DFT results

Q: What does DFT-r2SCAN give for K1 Li1 Mg1 Te2 (P3m1)?
A: The volume is 32 Å³ per atom.